Relaxed structures from a DFT study of interstitial C next to interstitial O in SiC (P63mc)

They can include metastable forms and reference structures, such as a clean host or a free molecule. Learned potentials proposed many of the starting structures, and made any amorphous part.

A periodic cell (C81OSi80, charge -2), relaxed in HSE06:
162
Lattice="-6.1558 10.6622 0 7.6948 -2.6655 -10.0772 -12.3116 -5.3311 0" pbc="T T T"
Si -7.638 -2.698 -10.064
Si -9.172 -0.011 -10.056
Si 1.547 2.7 -10.074
Si -1.643 2.551 -10.046
Si -0.297 5.085 -9.941
C -6.152 -5.333 -8.189
C -3.078 -5.325 -8.195
C -7.672 -2.674 -8.17
C -4.614 -2.673 -8.19
C -1.537 -2.66 -8.197
C 1.541 -2.663 -8.2
C 4.615 -2.664 -8.201
C -9.214 0.016 -8.167
C -6.144 -0.008 -8.184
C -3.088 -0.013 -8.19
C 0.002 0.009 -8.205
C 3.085 0.006 -8.2
C -1.586 2.638 -8.158
C -10.776 2.674 -8.185
C -7.698 2.668 -8.197
C -4.632 2.657 -8.185
C 1.541 2.672 -8.187
C -6.166 5.333 -8.195
C -3.103 5.318 -8.192
C -0.079 5.307 -8.108
Si -4.616 -6.216 -7.551
Si -3.077 -3.554 -7.561
Si 0 -3.551 -7.561
Si -7.688 -0.888 -7.555
Si -4.617 -0.9 -7.551
Si -1.537 -0.878 -7.571
Si 1.543 -0.877 -7.578
Si 4.617 -0.888 -7.565
Si -9.232 1.782 -7.564
Si -6.167 1.772 -7.559
Si -0.007 1.79 -7.571
Si 3.082 1.785 -7.564
Si -7.701 4.444 -7.562
Si -4.636 4.438 -7.555
Si 1.534 4.455 -7.594
Si -3.075 7.099 -7.576
Si -0.012 7.106 -7.566
Si -6.148 -3.561 -7.546
Si -3.105 1.757 -7.536
Si -1.593 4.415 -7.504
C -7.694 -6.219 -5.669
C -6.153 -3.558 -5.655
C -3.084 -3.553 -5.68
C -9.232 -3.548 -5.667
C -10.771 -0.877 -5.68
C -7.69 -0.888 -5.658
C -4.617 -0.893 -5.655
C -1.538 -0.863 -5.692
C 1.544 -0.872 -5.697
C -12.306 1.78 -5.671
C -9.231 1.787 -5.665
C -6.161 1.779 -5.661
C -0.002 1.802 -5.687
C -10.77 4.449 -5.66
C -7.699 4.448 -5.67
C -4.625 4.445 -5.666
C -6.156 7.12 -5.675
C -3.059 7.099 -5.7
C -3.094 1.773 -5.647
C -1.563 4.434 -5.632
Si -1.555 -2.639 -5.062
Si 0.005 0.028 -5.071
Si 1.539 2.681 -5.054
Si -4.586 8.005 -5.085
Si -6.155 -5.334 -5.035
Si -7.694 -2.665 -5.04
Si -4.615 -2.671 -5.031
Si -9.235 0.008 -5.049
Si -6.155 0.002 -5.035
Si -3.077 -0.001 -5.029
Si 3.077 0.004 -5.043
Si -10.77 2.669 -5.041
Si -7.697 2.676 -5.036
Si -4.625 2.673 -5.029
Si -1.546 2.662 -5.029
Si -9.229 5.341 -5.021
Si -6.161 5.341 -5.031
Si -3.091 5.338 -5.019
Si -0.003 5.33 -5.048
Si -1.535 7.993 -5.046
C -4.52 8.027 -3.26
C -9.224 -5.317 -3.154
C -7.697 -2.659 -3.152
C -10.766 -2.645 -3.165
C -1.608 -2.578 -3.234
C -12.308 0.003 -3.158
C -9.228 0.01 -3.158
C 0.015 0.051 -3.219
C -13.825 2.665 -3.16
C -10.764 2.667 -3.156
C -6.157 5.318 -3.171
C -4.634 -2.666 -3.145
C -6.153 0.007 -3.148
C -3.085 0.017 -3.14
C -7.693 2.673 -3.148
C -4.618 2.676 -3.144
C -1.54 2.67 -3.147
C -12.312 5.33 -3.149
C -9.22 5.35 -3.144
C -3.088 5.349 -3.146
Si -6.074 8.902 -2.604
Si -10.771 -4.426 -2.534
Si -7.693 -4.439 -2.52
Si -12.31 -1.774 -2.528
Si -9.233 -1.764 -2.528
Si -6.162 -1.774 -2.522
Si -3.089 -1.767 -2.531
Si -13.856 0.887 -2.524
Si -10.771 0.89 -2.527
Si -7.692 0.901 -2.524
Si -4.613 0.904 -2.517
Si -1.52 0.886 -2.529
Si -12.3 3.55 -2.522
Si -15.363 3.557 -2.527
Si -9.23 3.572 -2.521
Si -6.154 3.576 -2.52
Si -3.076 3.577 -2.52
Si -10.763 6.212 -2.52
Si -4.657 6.282 -2.466
Si -7.637 6.306 -2.45
O -6.239 7.279 -1.7
C -5.742 9.248 -0.8
C -10.722 -4.351 -0.637
C -12.308 -1.782 -0.63
C -6.182 -1.776 -0.628
C -9.22 -1.746 -0.632
C -13.813 0.877 -0.625
C -10.771 0.862 -0.63
C -7.682 0.896 -0.63
C -4.608 0.885 -0.625
C -1.535 0.892 -0.628
C -15.289 3.537 -0.627
C -12.281 3.543 -0.627
C -9.266 3.477 -0.626
C -3.055 3.534 -0.624
C -6.144 3.56 -0.625
C -7.866 6.014 -0.566
C -13.855 6.222 -0.626
C -10.811 6.2 -0.62
C -4.489 6.151 -0.59
C -9.296 8.867 -0.62
C -6.376 7.96 -0.465
Si -12.252 -5.217 0
Si -7.708 -2.666 -0.006
Si -10.748 -2.624 -0.009
Si -12.302 -0.015 -0.006
Si -9.218 0.013 -0.008
Si -6.151 0.002 -0.009
Si -3.065 -0.015 -0.009
Si -10.78 2.625 -0.004
Si -13.806 2.653 -0.004
Si -7.684 2.675 -0.014
Si -4.609 2.671 -0.013
Si -1.536 2.656 -0.007
Si -15.392 5.317 -0.02
Si -12.333 5.319 -0.003
Si -10.824 7.981 -0.006

A periodic cell (C81OSi80, charge +1, net moment 1 μB), relaxed in HSE06:
162
Lattice="-6.1558 10.6622 0 7.6948 -2.6655 -10.0772 -12.3116 -5.3311 0" pbc="T T T"
Si -6.16 -5.322 -10.06
Si 3.066 0.021 -10.061
Si -7.682 2.648 -10.076
Si 1.531 2.681 -10.073
Si 4.598 -2.638 -10.026
Si -9.219 -0.005 -10.041
Si -10.761 2.679 -10.032
Si -3.097 5.33 -10.043
Si -0.006 5.351 -10.044
C -1.54 -2.772 -8.331
C -6.15 5.262 -8.254
C -3.086 -5.39 -8.241
C -6.161 -5.331 -8.176
C -7.699 -2.671 -8.186
C -4.635 -2.666 -8.229
C 1.547 -2.666 -8.215
C 4.609 -2.657 -8.151
C -9.223 -0.018 -8.164
C -6.142 -0.019 -8.19
C -3.075 -0.012 -8.24
C -0.002 -0.003 -8.236
C 3.061 0.003 -8.173
C -7.687 2.634 -8.191
C -4.607 2.634 -8.195
C -10.776 2.654 -8.16
C -1.541 2.658 -8.181
C 1.529 2.659 -8.183
C -3.092 5.319 -8.164
C -0.006 5.325 -8.164
Si -1.537 -0.959 -7.912
Si -3.141 -3.631 -7.7
Si 0.057 -3.639 -7.699
Si -4.629 -6.241 -7.558
Si -6.161 -3.557 -7.558
Si -4.597 -0.9 -7.567
Si 1.519 -0.892 -7.559
Si -9.232 1.761 -7.55
Si -6.148 1.755 -7.56
Si -3.069 1.757 -7.557
Si -0.008 1.77 -7.554
Si 3.072 1.779 -7.551
Si -7.696 4.408 -7.591
Si -4.615 4.405 -7.563
Si -7.684 -0.901 -7.549
Si 4.606 -0.882 -7.541
Si -1.545 4.436 -7.544
Si 1.537 4.437 -7.547
Si -3.083 7.103 -7.545
Si -0.008 7.102 -7.54
O -1.541 -1.427 -6.314
C -3.178 -3.704 -5.827
C -6.064 6.96 -5.826
C -7.706 -6.215 -5.653
C -9.234 -3.554 -5.659
C -6.138 -3.551 -5.664
C -10.77 -0.883 -5.658
C -7.68 -0.899 -5.659
C -4.569 -0.892 -5.657
C 1.493 -0.884 -5.651
C -12.328 1.766 -5.654
C -9.235 1.765 -5.662
C -6.148 1.758 -5.665
C -3.081 1.784 -5.653
C 0.006 1.8 -5.652
C -10.796 4.402 -5.669
C -7.697 4.41 -5.69
C -4.61 4.407 -5.669
C -1.548 4.443 -5.653
C -3.102 7.115 -5.652
Si -1.543 -3.018 -5.615
Si -7.694 2.643 -5.051
Si -9.259 5.258 -5.07
Si -6.143 5.264 -5.067
Si -6.155 -5.334 -5.043
Si -7.682 -2.675 -5.044
Si -4.581 -2.675 -5.048
Si -10.761 -2.648 -5.038
C -1.538 -0.77 -5.018
Si -9.225 -0.005 -5.047
Si -6.145 -0.013 -5.036
Si 3.07 0 -5.033
Si -10.786 2.641 -5.045
Si -4.623 2.661 -5.034
Si -1.544 2.676 -5.024
Si -3.09 5.331 -5.037
Si -0.007 5.327 -5.038
Si -4.658 7.993 -5.043
Si -1.552 7.996 -5.039
Si -3.174 0.101 -4.875
Si 0.095 0.11 -4.876
C -1.541 -2.014 -4.217
C -10.768 -2.656 -3.154
C -7.68 -2.673 -3.163
C -12.318 0.003 -3.155
C -9.229 0.001 -3.163
C -13.859 2.669 -3.156
C -10.772 2.671 -3.161
C -7.694 2.677 -3.164
C -12.3 5.334 -3.16
C -9.226 5.361 -3.179
C -6.173 5.371 -3.176
C -9.235 -5.329 -3.147
C -4.585 -2.654 -3.149
C -6.15 0.007 -3.148
C -4.632 2.691 -3.145
C -1.546 2.678 -3.136
C -3.093 5.342 -3.15
C -4.651 8.012 -3.145
C -3.129 0.068 -3.018
C 0.043 0.064 -3.021
C -7.699 8.157 -2.87
Si -9.223 -1.784 -2.556
Si -7.685 -4.453 -2.534
Si -10.734 -4.409 -2.467
Si -12.31 -1.769 -2.521
Si -6.149 -1.776 -2.53
Si -13.86 0.893 -2.529
Si -10.775 0.89 -2.546
Si -7.695 0.895 -2.544
Si -4.656 0.94 -2.459
Si -15.395 3.553 -2.522
Si -12.316 3.556 -2.537
Si -9.232 3.571 -2.544
Si -6.167 3.587 -2.533
Si -3.088 3.57 -2.51
Si -10.766 6.23 -2.522
Si -4.629 6.235 -2.516
Si -7.701 6.272 -2.508
Si -3.142 -1.704 -2.379
Si -1.542 0.927 -2.446
Si -6.099 8.955 -2.38
C -9.229 -1.819 -0.683
C -10.774 0.881 -0.658
C -7.697 0.89 -0.654
C -10.751 -4.452 -0.599
C -12.311 -1.783 -0.63
C -6.157 -1.778 -0.634
C -13.86 0.887 -0.639
C -4.636 0.918 -0.587
C -1.541 0.895 -0.57
C -15.388 3.543 -0.624
C -12.318 3.549 -0.647
C -9.235 3.567 -0.65
C -6.156 3.578 -0.64
C -3.084 3.557 -0.615
C -13.841 6.191 -0.647
C -10.771 6.225 -0.623
C -7.701 6.241 -0.616
C -4.625 6.226 -0.619
C -9.272 8.914 -0.523
C -6.126 8.903 -0.525
Si -7.691 -2.702 -0.052
Si -9.234 -0.054 -0.113
Si -10.783 2.669 -0.061
Si -7.685 2.68 -0.057
Si -10.768 -2.687 -0.033
Si -12.323 0.002 -0.036
Si -6.158 0.007 -0.018
Si -13.849 2.657 -0.007
Si -12.305 5.319 -0.011
Si -9.235 5.339 0
Si -3.084 5.334 0

A periodic cell (C81OSi80, charge +2), relaxed in HSE06:
162
Lattice="-6.1558 10.6622 0 7.6948 -2.6655 -10.0772 -12.3116 -5.3311 0" pbc="T T T"
Si -6.158 -5.317 -10.059
Si 3.07 0.021 -10.061
Si -7.68 2.65 -10.073
Si 1.534 2.678 -10.074
Si 4.604 -2.635 -10.027
Si -9.215 -0.008 -10.042
Si -10.762 2.682 -10.032
Si -3.096 5.326 -10.046
Si -0.003 5.341 -10.042
C -1.538 -2.772 -8.317
C -3.086 -5.388 -8.236
C -6.16 -5.33 -8.176
C -7.699 -2.67 -8.187
C -4.638 -2.663 -8.228
C 1.555 -2.663 -8.215
C 4.613 -2.66 -8.155
C -9.224 -0.016 -8.167
C -6.142 -0.016 -8.189
C -3.074 -0.012 -8.24
C 0.001 -0.004 -8.237
C 3.064 0.003 -8.173
C -7.686 2.637 -8.19
C -4.603 2.633 -8.194
C -10.774 2.652 -8.163
C -1.539 2.657 -8.183
C 1.529 2.658 -8.184
C -6.146 5.264 -8.248
C -3.086 5.32 -8.168
C -0.004 5.323 -8.167
Si -1.536 -0.952 -7.917
Si -3.151 -3.629 -7.705
Si 0.071 -3.637 -7.705
Si -4.63 -6.242 -7.559
Si -6.165 -3.556 -7.56
Si -7.684 -0.899 -7.551
Si -4.6 -0.897 -7.571
Si 1.523 -0.89 -7.563
Si -9.23 1.762 -7.55
Si -6.147 1.757 -7.56
Si -3.066 1.755 -7.563
Si -0.007 1.768 -7.56
Si 3.073 1.779 -7.553
Si -7.694 4.41 -7.589
Si -4.609 4.404 -7.566
Si 4.608 -0.882 -7.543
Si -1.542 4.435 -7.545
Si 1.539 4.435 -7.548
Si -3.076 7.103 -7.548
Si -0.004 7.101 -7.541
O -1.536 -1.428 -6.309
C -3.185 -3.69 -5.816
C -6.05 6.971 -5.816
C -7.705 -6.216 -5.655
C -9.234 -3.554 -5.66
C -6.144 -3.551 -5.664
Si -1.54 -3.045 -5.68
C -10.771 -0.888 -5.66
C -7.68 -0.897 -5.66
C -4.568 -0.89 -5.656
C 1.494 -0.883 -5.651
C -12.324 1.765 -5.656
C -9.233 1.766 -5.663
C -6.147 1.761 -5.665
C -3.069 1.768 -5.654
C -0.003 1.783 -5.653
C -10.794 4.405 -5.67
C -7.695 4.418 -5.688
C -4.602 4.405 -5.671
C -1.545 4.44 -5.655
C -3.092 7.113 -5.654
Si -7.694 2.645 -5.05
Si -9.26 5.257 -5.067
Si -6.136 5.26 -5.064
Si -9.234 -5.327 -5.033
Si -6.155 -5.334 -5.043
Si -10.76 -2.651 -5.037
Si -7.686 -2.672 -5.043
Si -4.604 -2.671 -5.048
C -1.535 -0.839 -4.989
Si -9.226 -0.006 -5.046
Si -6.151 -0.007 -5.036
Si -10.783 2.641 -5.045
Si -4.621 2.657 -5.034
Si -1.541 2.677 -5.021
Si -3.083 5.329 -5.036
Si -0.004 5.327 -5.038
Si -4.631 7.995 -5.044
Si -1.544 7.996 -5.038
Si -3.19 0.103 -4.866
Si 0.114 0.112 -4.867
C -1.538 -2.05 -4.23
C -10.767 -2.653 -3.154
C -7.68 -2.671 -3.162
C -12.316 0.005 -3.155
C -9.229 0.002 -3.163
C -13.856 2.671 -3.156
C -10.771 2.671 -3.161
C -7.692 2.678 -3.164
C -12.298 5.337 -3.16
C -3.09 5.345 -3.151
C -9.228 5.361 -3.179
C -6.166 5.37 -3.176
C -9.233 -5.326 -3.147
C -4.582 -2.649 -3.148
C -6.148 0.009 -3.148
C -4.628 2.694 -3.146
C -1.544 2.682 -3.136
C -4.65 8.017 -3.144
C -3.125 0.076 -3.022
C 0.043 0.072 -3.023
C -7.698 8.158 -2.923
Si -9.221 -1.78 -2.554
Si -7.682 -4.451 -2.531
Si -10.724 -4.4 -2.464
Si -12.308 -1.764 -2.519
Si -6.154 -1.773 -2.527
Si -13.856 0.896 -2.527
Si -10.773 0.891 -2.544
Si -7.696 0.896 -2.543
Si -4.662 0.948 -2.458
Si -15.386 3.557 -2.518
Si -12.313 3.557 -2.536
Si -9.232 3.567 -2.542
Si -6.165 3.584 -2.532
Si -3.086 3.575 -2.508
Si -10.768 6.229 -2.519
Si -7.699 6.245 -2.513
Si -4.623 6.235 -2.514
Si -3.167 -1.674 -2.375
Si -1.54 0.941 -2.441
Si -6.069 8.985 -2.376
C -9.227 -1.819 -0.679
C -10.772 0.88 -0.654
C -7.696 0.888 -0.652
C -10.752 -4.452 -0.598
C -12.31 -1.782 -0.628
C -6.153 -1.778 -0.633
C -13.859 0.889 -0.638
C -4.631 0.916 -0.588
C -1.538 0.897 -0.57
C -15.388 3.544 -0.623
C -12.317 3.55 -0.646
C -9.233 3.565 -0.65
C -6.153 3.576 -0.641
C -3.082 3.559 -0.615
C -13.84 6.192 -0.644
C -10.769 6.224 -0.623
C -7.699 6.238 -0.623
C -4.623 6.225 -0.62
C -9.26 8.908 -0.534
C -6.134 8.898 -0.536
Si -9.233 -0.055 -0.11
Si -10.782 2.669 -0.063
Si -7.683 2.679 -0.059
Si -10.768 -2.685 -0.03
Si -7.689 -2.701 -0.05
Si -12.323 0.004 -0.037
Si -6.155 0.007 -0.019
Si -13.847 2.658 -0.007
Si -12.304 5.317 -0.01
Si -9.234 5.336 -0.001
Si -3.082 5.334 0.001

A periodic cell (C81OSi80, charge +1, net moment 1 μB), relaxed in HSE06:
162
Lattice="-6.1558 10.6622 0 7.6948 -2.6655 -10.0772 -12.3116 -5.3311 0" pbc="T T T"
Si -6.158 -5.322 -10.062
Si 3.068 0.021 -10.062
Si 1.533 2.681 -10.074
Si 4.6 -2.638 -10.027
Si -9.217 -0.005 -10.042
Si -10.759 2.679 -10.034
Si -3.095 5.33 -10.045
Si -0.004 5.35 -10.045
C -1.538 -2.772 -8.332
C -6.148 5.262 -8.255
C -3.084 -5.391 -8.243
C -6.16 -5.331 -8.178
C -7.697 -2.671 -8.188
C -4.633 -2.666 -8.23
C 1.549 -2.666 -8.217
C 4.61 -2.658 -8.153
C -9.221 -0.018 -8.166
C -6.14 -0.019 -8.191
C -3.073 -0.012 -8.242
C 0 -0.003 -8.238
C 3.063 0.003 -8.174
C -7.686 2.633 -8.193
C -4.605 2.633 -8.197
C -10.774 2.653 -8.162
C -1.54 2.657 -8.182
C 1.531 2.659 -8.185
C -3.09 5.319 -8.166
C -0.005 5.325 -8.166
Si -1.536 -0.959 -7.913
Si -3.139 -3.632 -7.701
Si 0.058 -3.639 -7.701
Si -4.627 -6.241 -7.56
Si -6.159 -3.557 -7.56
Si -7.682 -0.901 -7.551
Si -4.596 -0.9 -7.569
Si 1.52 -0.893 -7.561
Si -9.23 1.761 -7.552
Si -6.146 1.754 -7.561
Si -3.067 1.757 -7.559
Si -0.006 1.77 -7.556
Si 3.073 1.778 -7.553
Si -7.694 4.408 -7.592
Si -4.613 4.405 -7.565
Si 4.608 -0.882 -7.542
Si -1.543 4.436 -7.545
Si 1.539 4.437 -7.549
Si -3.082 7.103 -7.546
Si -0.006 7.102 -7.542
O -1.539 -1.428 -6.316
C -3.176 -3.704 -5.829
C -6.062 6.96 -5.828
C -7.704 -6.215 -5.655
C -9.232 -3.555 -5.66
C -6.136 -3.551 -5.666
C -10.768 -0.883 -5.66
C -7.678 -0.899 -5.66
C -4.568 -0.892 -5.658
C 1.494 -0.884 -5.653
C -12.326 1.766 -5.655
C -9.233 1.765 -5.664
C -6.147 1.758 -5.666
C -3.08 1.784 -5.654
C 0.007 1.8 -5.654
C -10.794 4.402 -5.671
C -7.695 4.41 -5.692
C -4.608 4.407 -5.671
C -1.546 4.442 -5.655
C -3.1 7.115 -5.654
Si -1.541 -3.018 -5.617
Si -7.692 2.643 -5.053
Si -9.257 5.258 -5.072
Si -6.141 5.264 -5.069
Si -6.153 -5.334 -5.045
Si -7.68 -2.675 -5.046
Si -4.58 -2.675 -5.049
Si -10.759 -2.648 -5.04
C -1.536 -0.77 -5.02
Si -9.224 -0.006 -5.048
Si -6.143 -0.013 -5.038
Si 3.072 -0.001 -5.035
Si -10.784 2.641 -5.046
Si -4.621 2.66 -5.035
Si -1.542 2.676 -5.025
Si -3.088 5.331 -5.039
Si -0.005 5.327 -5.04
Si -4.656 7.993 -5.045
Si -1.551 7.996 -5.04
Si -3.173 0.101 -4.877
Si 0.097 0.11 -4.878
C -1.539 -2.015 -4.218
C -10.766 -2.656 -3.156
C -7.678 -2.673 -3.165
C -4.584 -2.654 -3.151
C -12.316 0.003 -3.157
C -9.228 0.001 -3.165
C -13.857 2.669 -3.157
C -10.77 2.671 -3.163
C -7.692 2.677 -3.166
C -12.298 5.334 -3.161
C -3.091 5.341 -3.152
C -9.224 5.361 -3.181
C -6.171 5.37 -3.177
C -9.233 -5.329 -3.149
C -6.148 0.007 -3.149
C -4.63 2.691 -3.146
C -1.544 2.678 -3.137
C -4.65 8.011 -3.147
C -3.127 0.067 -3.02
C 0.044 0.064 -3.022
C -7.698 8.157 -2.872
Si -9.221 -1.784 -2.557
Si -7.683 -4.454 -2.535
Si -10.733 -4.41 -2.469
Si -12.309 -1.77 -2.523
Si -6.147 -1.777 -2.532
Si -13.858 0.893 -2.53
Si -10.773 0.89 -2.547
Si -7.693 0.895 -2.545
Si -4.654 0.94 -2.461
Si -15.393 3.553 -2.524
Si -12.314 3.556 -2.539
Si -9.23 3.571 -2.545
Si -6.165 3.586 -2.535
Si -3.086 3.57 -2.512
Si -10.765 6.229 -2.523
Si -4.627 6.235 -2.518
Si -7.699 6.272 -2.509
Si -3.141 -1.704 -2.381
Si -1.54 0.926 -2.448
Si -6.097 8.955 -2.382
C -9.227 -1.819 -0.684
C -10.773 0.88 -0.659
C -7.695 0.89 -0.656
C -9.233 3.566 -0.652
C -10.75 -4.452 -0.601
C -12.31 -1.783 -0.631
C -6.155 -1.779 -0.636
C -13.858 0.887 -0.64
C -4.634 0.918 -0.588
C -1.539 0.894 -0.571
C -15.387 3.542 -0.626
C -12.316 3.549 -0.648
C -6.154 3.578 -0.642
C -3.082 3.557 -0.616
C -13.84 6.191 -0.649
C -10.769 6.224 -0.624
C -7.7 6.24 -0.617
C -4.623 6.226 -0.621
C -9.27 8.914 -0.524
C -6.125 8.903 -0.527
Si -7.69 -2.702 -0.053
Si -9.232 -0.054 -0.115
Si -10.781 2.669 -0.063
Si -7.683 2.68 -0.059
Si -10.767 -2.687 -0.034
Si -12.321 0.002 -0.038
Si -6.157 0.006 -0.019
Si -13.847 2.656 -0.009
Si -15.375 5.314 0
Si -12.303 5.318 -0.012
Si -9.233 5.338 -0.001
Si -3.083 5.333 -0.001

A periodic cell (C81OSi80), relaxed in HSE06:
162
Lattice="-6.1558 10.6622 0 7.6948 -2.6655 -10.0772 -12.3116 -5.3311 0" pbc="T T T"
Si -6.155 -5.327 -10.064
Si 4.599 -2.656 -10.051
Si 3.068 0.017 -10.06
Si 1.533 2.68 -10.075
Si -3.078 5.342 -10.068
Si -9.215 -0.004 -10.046
Si -10.756 2.673 -10.042
C -3.083 -5.399 -8.253
C -1.547 -2.769 -8.337
C -6.157 -5.331 -8.179
C -7.694 -2.673 -8.188
C -4.631 -2.666 -8.233
C 1.537 -2.669 -8.199
C 4.61 -2.66 -8.163
C -9.218 -0.019 -8.167
C -6.137 -0.019 -8.19
C -3.073 -0.007 -8.24
C -0.001 -0.007 -8.231
C 3.065 0.003 -8.172
C -10.772 2.65 -8.167
C -7.684 2.634 -8.192
C -4.607 2.64 -8.196
C -1.538 2.657 -8.184
C 1.534 2.657 -8.184
C -6.152 5.279 -8.235
C -3.087 5.32 -8.176
C -0.005 5.325 -8.183
Si -1.541 -0.964 -7.901
Si -3.138 -3.64 -7.705
Si 0.028 -3.618 -7.656
Si -4.626 -6.245 -7.563
Si -6.154 -3.557 -7.553
Si -4.592 -0.901 -7.561
Si 1.523 -0.893 -7.553
Si -9.229 1.76 -7.553
Si -6.143 1.755 -7.559
Si -3.068 1.764 -7.554
Si -0.006 1.768 -7.553
Si 3.077 1.778 -7.551
Si -7.694 4.409 -7.588
Si -4.613 4.415 -7.565
Si -1.541 4.439 -7.554
Si 1.537 4.438 -7.557
Si -3.082 7.101 -7.551
Si -0.008 7.098 -7.552
Si -7.679 -0.902 -7.55
Si 4.611 -0.886 -7.547
O -1.551 -1.432 -6.31
C -3.203 -3.749 -5.859
C -6.128 7.014 -5.759
C -7.698 -6.216 -5.657
C -9.227 -3.553 -5.659
C -6.128 -3.546 -5.663
C -10.766 -0.884 -5.664
C -7.673 -0.899 -5.66
C -4.56 -0.886 -5.656
C -12.327 1.76 -5.662
C -9.231 1.763 -5.664
C -6.145 1.759 -5.665
C -3.09 1.803 -5.657
C 0.01 1.796 -5.652
C -10.799 4.389 -5.673
C -7.695 4.407 -5.689
C -4.618 4.427 -5.67
C -1.545 4.443 -5.66
C -3.103 7.113 -5.657
C 1.512 -0.883 -5.649
Si -1.633 -2.976 -5.513
Si -7.689 2.642 -5.051
Si -9.263 5.245 -5.076
Si -6.154 5.284 -5.056
Si -9.23 -5.331 -5.034
Si -6.148 -5.329 -5.046
Si -10.759 -2.651 -5.041
Si -7.669 -2.676 -5.044
Si -4.54 -2.669 -5.031
C -1.526 -0.743 -5.024
Si -9.22 -0.008 -5.05
Si -6.132 -0.015 -5.036
Si -10.786 2.635 -5.049
Si -4.624 2.673 -5.035
Si -1.543 2.674 -5.029
Si -3.088 5.331 -5.041
Si -0.005 5.324 -5.044
Si -4.655 7.997 -5.037
Si -1.549 7.995 -5.043
Si -3.154 0.105 -4.87
Si 0.1 0.096 -4.877
C -1.938 -1.942 -4.172
C -10.763 -2.659 -3.156
C -7.676 -2.672 -3.163
C -12.311 0.002 -3.16
C -9.225 -0.001 -3.165
C -13.844 2.666 -3.159
C -10.764 2.668 -3.164
C -7.689 2.672 -3.164
C -12.295 5.328 -3.16
C -3.084 5.338 -3.153
C -9.218 5.358 -3.183
C -6.161 5.353 -3.169
C -9.222 -5.328 -3.147
C -4.605 -2.674 -3.142
C -6.144 0.005 -3.147
C -4.631 2.694 -3.144
C -1.536 2.68 -3.14
C -4.614 8.011 -3.146
C -3.127 0.11 -3.012
C 0.05 0.055 -3.022
C -7.62 8.106 -2.866
Si -9.218 -1.787 -2.557
Si -10.731 -4.417 -2.473
Si -7.675 -4.45 -2.532
Si -12.305 -1.771 -2.526
Si -6.139 -1.782 -2.525
Si -3.08 -1.726 -2.529
Si -13.853 0.891 -2.532
Si -10.769 0.889 -2.548
Si -7.687 0.891 -2.544
Si -4.65 0.942 -2.454
Si -1.54 0.925 -2.452
Si -15.376 3.553 -2.524
Si -12.307 3.555 -2.54
Si -9.224 3.571 -2.546
Si -6.159 3.582 -2.532
Si -3.082 3.564 -2.514
Si -10.761 6.229 -2.522
Si -4.621 6.233 -2.52
Si -7.682 6.271 -2.513
Si -6.083 8.932 -2.396
C -9.226 -1.819 -0.684
C -10.773 0.882 -0.661
C -7.696 0.889 -0.654
C -9.23 3.564 -0.651
C -10.745 -4.456 -0.605
C -12.307 -1.784 -0.634
C -6.158 -1.775 -0.629
C -13.856 0.886 -0.642
C -4.642 0.918 -0.58
C -1.534 0.894 -0.573
C -15.379 3.543 -0.625
C -12.313 3.551 -0.648
C -6.153 3.575 -0.637
C -3.08 3.554 -0.617
C -13.836 6.198 -0.641
C -10.765 6.222 -0.623
C -7.695 6.233 -0.618
C -4.619 6.224 -0.621
C -9.273 8.919 -0.58
C -6.117 8.9 -0.535
Si -9.233 -0.053 -0.113
Si -10.778 2.67 -0.06
Si -7.683 2.677 -0.054
Si -10.764 -2.692 -0.039
Si -7.687 -2.692 -0.04
Si -12.319 0.001 -0.037
Si -6.161 0.004 -0.008
Si -13.842 2.656 -0.007
Si -15.371 5.315 0
Si -12.298 5.323 -0.011
Si -9.229 5.339 -0.003
Si -3.08 5.331 -0.002
Si -7.712 8.025 -0.004
